Task: estimate the r2SCAN result for Co diffusion along the Σ19 (331)[1-10] symmetric tilt grain boundary in fcc Cu (remark: this method missed its lab check).
Answer: E_m of the substitutional Co–Cu vacancy pair along [1-10] 0.37 eV, E_m of the substitutional Co–Cu vacancy pair along [11-6] 0.47 eV, diffusion barrier of the Co interstitial or interstitialcy along [1-10] 0.49 eV and diffusion barrier of the Co interstitial or interstitialcy along [11-6] 0.65 eV

Task: estimate the r²SCAN-D4/SMD//B3LYP-D4 result for Si-N bond breaking by aqueous NH4⁺/HF2⁻ etchant in the Si nitride model cluster Si(NHSiH3)F2-NHSiH3 (3 further explicit waters, etchant at 1 mol/L, its parts already together, associative path) (remark: this method missed its lab check).
Answer: Gibbs free energy of the third intermediate (adduct) relative to the separated reactants at 25 °C -37.2 kJ/mol, relative Gibbs energy of intermediate 4 (adduct, 25 °C, separated reactants taken as zero) -37.1 kJ/mol, ΔG(TS4) vs. separated reactants (Si–N cleavage, 25 °C) -22.5 kJ/mol and product-complex free energy at 25 °C, referenced to the free reactants -50.0 kJ/mol

Q: What does harmonic transition-state theory on r²SCAN+rVV10//rev-vdW-DF2 give for CH3CH2CH3(ads) → CH3CH2CH2(ads) + H(ads) on Ti5Si3(0001) with mixed Si/Ti termination (remark: the same calculation in rev-vdW-DF2 missed its lab check on barriers; run without spin, with rev-vdW-DF2's change with spin added; the program warned about an electronic state)?
A: The log10 of the forward rate coefficient in s⁻¹ at 200 °C is 10.0, the log10 of the forward rate coefficient in s⁻¹ at 300 °C is 10.4, the log10 of the forward rate coefficient in s⁻¹ at 400 °C is 10.7, the log10 of the backward rate constant in site⁻¹ s⁻¹ at 300 °C and unit coverages is -7.0 and the log₁₀ of the surface reaction probability per collision from the gas phase at 300 °C is -1.4.

Q: What does HSE06-D3(BJ)//r²SCAN+rVV10 give for the reaction Pb* + 2 F* + NH3(g) → Pb vacancy + PbF2(NH3)(g) at a top Pb atom (originally bonded to 7 F) on β-PbF2 (111) facet (1.35 nm² cell) (remark: not checked against measurements; the vacancy's form may be peculiar to r2SCAN+rVV10)?
A: The overall reaction energy, normalised to the number of atoms removed is 2.29 eV.

Task: estimate the HSE06 result for magnesium substituting for zinc next to a missing indium atom in InGaZnO4 (No. 10) (with its cations ordered, on the In site with 6 O neighbours at a mean 2.19 Å, net spin 1 μB at charge -2 and 0 μB at charge -3) (remark: the same atoms are lower as another defect; the pair isn't bound at some charges; the carrier changes its orbital on the way; such barriers missed their lab check, and real ones can be far lower).
Answer: E_b,n (classical, CC diagram, q = -2 before capture) 0.01 eV, Marcus-theory energy barrier to electron capture, initial charge -2 0.03 eV and Marcus barrier for valence-band hole capture by the -3 charge state 0.04 eV

Q: What does binary-encounter-Bethe (BEB) theory on Hartree-Fock orbitals with an ωB97M-V threshold give for gaseous ScCp2H (name: bis(cyclopentadienyl)hydridoscandium) (remark: not checked against measurements)?
A: The electron-impact TICS at 70 eV is 25.6 Å², the electron-impact TICS at 100 eV is 24.7 Å², the electron-impact TICS at 200 eV is 19.5 Å², the electron-impact TICS at 500 eV is 11.4 Å² and the electron-impact TICS at 1000 eV is 6.89 Å².

Task: estimate the rev-vdW-DF2 on r²SCAN+rVV10 geometries result for a single P atom on suspended monolayer h-BN with a tetravacancy formed by removing one N and its three nearest neighbours, its 6 edge atoms substituted by O (where it lands).
Answer: total spin magnetic moment 3 μB

Task: estimate the harmonic transition-state theory on rev-vdW-DF2 result for the reaction AlH3F* → AlH3* + F* on Al-terminated D023-ZrAl3(110) (remark: this method missed its lab check on barriers).
Answer: log10 of the forward rate coefficient in s⁻¹ at 200 °C 11.0, log10 of the forward rate coefficient in s⁻¹ at 300 °C 11.4, log10 of the forward rate coefficient in s⁻¹ at 400 °C 11.6 and log10 of the backward rate constant in site⁻¹ s⁻¹ at 300 °C and unit coverages 9.3